Calculated properties

- the reaction AlBrI3* → AlBrI2* + I* on Al-terminated γ-TiAl(110): harmonic transition-state theory on rev-vdW-DF2 (remark: this method missed its lab check on barriers) base-10 logarithm of the forward reaction rate constant in s⁻¹ at 200 °C 11.7, base-10 logarithm of the forward reaction rate constant in s⁻¹ at 300 °C 11.8, base-10 logarithm of the forward reaction rate constant in s⁻¹ at 400 °C 11.9, log10 of the site-normalized backward rate constant in s⁻¹ at unit coverages, 300 °C 6.7
- methylated a-SiO2 representing SiOCH, with surface densities of 2.8 nm⁻² for Si-CH3 and 1.4 nm⁻² for OH, (1,3-cyclohexadiene)(p-cymene)ruthenium adsorbed, cell footprint 1.45 nm²: transition-state theory on optB88-vdW//r²SCAN+rVV10 (remark: not checked against measurements; one patch of a glass that a learned potential made; the slab may have a lower form) activation energy for molecular desorption from the Arrhenius equation at 250 °C 1.11 eV, decadic logarithm of the molecular desorption rate constant in s⁻¹ at 150 °C 5.9, decadic logarithm of the molecular desorption rate constant in s⁻¹ at 250 °C 8.4, decadic logarithm of the molecular desorption rate constant in s⁻¹ at 350 °C 10.1, decadic logarithm of the molecular desorption rate constant in s⁻¹ at 450 °C 11.3
- a-InGaZnO4 at a low density of 5.24 g/cm³, O atom (bonded to 2 In and 1 Zn; 3.92 Å from the defect) at an O vacancy holding one H (charge +1; as H on metal; the missing O was bonded to 2 In, 1 Ga and 1 Zn; nearest metals Ga at 1.8 Å, Zn at 2.0 Å, In at 2.5 Å, In at 3.1 Å and In at 3.7 Å): r2SCAN (remark: not checked against measurements; a learned potential made the glass; without the cell's charged background, about 0.2 eV higher per unit of positive charge; with the core hole its sign may differ) initial-state O 1s core-level binding energy shift relative to the O average in the defect-free film 0.02 eV, initial-state O 1s core-level binding energy shift relative to the same atom in the defect-free structure 0.21 eV
- reaction MoO2I2* + Si* → MoO2I* + SiI* on the Mo(110) surface: harmonic transition-state theory on optB88-vdW//rev-vdW-DF2 (remark: the same calculation in rev-vdW-DF2 missed its lab check on barriers; a bond is so stretched that an adsorbate may be little more than its pieces) log10 of the site-normalized backward rate constant in s⁻¹ at unit coverages, 300 °C 8.5